Simulation summary

According to PBEsol on r2SCAN geometries, K at an Ti site in a-Ti42C17N41 (site average) (remark: not checked against measurements; a learned potential made the glass) has an energy of substitution with K and Ti chemical potentials taken from the bulk elements of 5.51 eV.
At the r2SCAN level, an O atom (bonded to 3 In and 1 Zn; 3.25 Å from the defect) at an O vacancy (charge 0; the missing O was bonded to 2 In and 2 Zn; nearest metals In at 1.7 Å, Zn at 2.3 Å, In at 2.5 Å, Zn at 2.6 Å and Zn at 3.1 Å) in amorphous indium-zinc oxide (1:3 In:Zn) (remark: not checked against measurements; a learned potential made the glass; it may ionize in a larger cell; includes a lasting rearrangement of the glass; with the core hole its sign may differ) shows an O 1s BE shift (initial state only) vs. mean O BE of the defect-free film of -0.27 eV and a change in the atom's initial-state O 1s binding energy on introducing the defect of -0.13 eV.
According to PBEsol, rock-salt MgO with 1 Be for Mg in 16 formula units ((111) film clamped to the lattice of VN, space group Cm, pseudocubic axes a ≤ b ≤ c, single domain at 0 K and fixed strain) (remark: not checked against measurements; r2SCAN+rVV10 missed a lab check of how strain shifts anatase's soft mode; r2SCAN+rVV10 misses the rise in permittivity seen in real (Be,Mg)O films) has a field-induced polarization perpendicular to the film at 1 MV/cm, for the softer field polarity of 0.85 μC/cm² and a stored energy density U (E = 1 MV/cm, out of plane, softer polarity) of 0.43 J/cm³.
According to PBE0-D3(BJ), the gas-phase reaction Sc(mmp)3 → Sc(mmp)2 + mmp (mmp: 1-methoxy-2-methyl-2-propoxo) has a shortest Sc-O distance to the leaving group in the reactant geometry of 1.969 Å, a longest Sc-O bond length to the leaving ligand in the reactant of 2.392 Å, a sum of Wiberg-Mayer bond orders to the leaving ligand of 0.87, a QTAIM charge of the leaving ligand in the reactant of -0.72 e and an electronic bond dissociation energy without fragment relaxation of 567 kJ mol⁻¹.